Computed values

[hybrid DFT (HSE06)] zinc-blende GaAs (F-43m), Pd on Ga's site, charge 0, spin 3/2, about Td symmetry (remark: the ground state is unsure): total spin-up minus spin-down population of the As atoms = 1.72 electrons, total spin-up minus spin-down population of the Ga atoms = 0.40 electrons, total spin-up minus spin-down population of the Pd atoms = 0.88 electrons